## hafnium monosulfide in I4₁md, no. 109
PBEsol results
lowest optical phonon at the zone centre (negative if imaginary): 127.1 cm⁻¹